Calculated properties

With r²SCAN, we obtain for Ge1 Li1 Se2 [P1̄, triclinic] an effective mass of electrons at an angle of 13° to [011̄] of 0.24 m0, an electron effective mass at 4° from the a axis of 0.39 m0 and an effective mass of electrons at an angle of 4° to [11̄1̄] of 1.3 m0. With r²SCAN, we obtain for Br1 Ca1 O2 Tl1 [P2₁/m, monoclinic] an effective mass of electrons at an angle of 8° to [101] of 0.47 m0, an effective electron mass in the b direction of 0.63 m0 and an effective mass of electrons at an angle of 3° to [101̄] of 0.64 m0. With r²SCAN+rVV10, we obtain for C₃H₁₀Cl₂N₂Pd [Pbcm, orthorhombic] an electron effective mass along c of 1.4 m0, an electron effective mass along the a axis of 1.7 m0 and an effective electron mass in the b direction of 8.6 m0. Calculations on Ac1 N3 Na1 Nb1 [C2/c, monoclinic] with r²SCAN yield an effective mass of electrons at an angle of 13° to [101] of 0.33 m0, an effective mass of electrons at an angle of 12° to [101̄] of 0.68 m0 and an effective electron mass in the b direction of 1.0 m0. With r²SCAN, we obtain for RbLi2BN2 [I4/mmm] an ab-plane effective electron mass of 0.37 m0 and an electron effective mass along c of 1.0 m0. Calculations on lanthanum diphosphide [Cc, monoclinic] with r²SCAN yield an electron effective mass at 14° from the a axis of 0.49 m0, an effective mass of electrons at an angle of 14° to the normal of the ab plane of 0.59 m0 and an effective electron mass in the b direction of 1.1 m0. With r²SCAN+rVV10, we obtain for C17H20F2N4O3S [P1] an effective electron mass along a direction 3° from [010] of 3.5 m0 and an effective electron mass at 4° to the a* axis of 6.1 m0. With r²SCAN+rVV10, we obtain for As2 Li1 Rb1 Sn1 [C2/m, monoclinic] an effective electron mass in the b direction of 0.073 m0, an effective mass of electrons at an angle of 12° to [101] of 0.22 m0 and an effective mass of electrons at an angle of 6° to [101̄] of 0.34 m0. Calculations on F6 Li1 Pt1 Tl1 [P3̄1c, trigonal] with r²SCAN yield an ab-plane effective electron mass of 6.8 m0 and an electron effective mass along c of 4.9 m0. With r²SCAN+rVV10, we obtain for Ge1 Sb2 Sr5 [Pnma, orthorhombic] an effective electron mass in the b direction of 0.40 m0, an electron effective mass along c of 0.72 m0 and an electron effective mass along the a axis of 0.90 m0. With r²SCAN+U, we obtain for Y2V3O9 [P21] an electron effective mass along c of 3.1 m0 and an effective electron mass in the b direction of 27 m0. Calculations on Cs1 Fe1 Lu1 S3 [Cmcm, orthorhombic] with r²SCAN+rVV10 yield an electron effective mass along the a axis of 1.4 m0, an electron effective mass along c of 4.7 m0 and an effective electron mass in the b direction of 18 m0. With r²SCAN, we obtain for Na3Sc2USe6 [C2/m] an effective electron mass in the b direction of 0.48 m0, an electron effective mass at 9° from the a axis of 0.51 m0 and an effective mass of electrons at an angle of 9° to the normal of the ab plane of 1.0 m0. Calculations on Hg2 In1 Rb1 S4 [I222, orthorhombic] with r²SCAN+rVV10 yield an electron effective mass along the a axis of 0.22 m0, an effective electron mass in the b direction of 0.33 m0 and an electron effective mass along c of 0.50 m0. With r²SCAN, we obtain for Ca1 O6 Rh2 [P3̄1m, trigonal] an ab-plane effective electron mass of 2.6 m0 and an electron effective mass along c of 5.4 m0. Calculations on Cl1 Cu1 Se1 [Cmce, orthorhombic] with r²SCAN+rVV10 yield an electron effective mass along the a axis of 0.26 m0, an electron effective mass along c of 0.76 m0 and an effective electron mass in the b direction of 6.1 m0.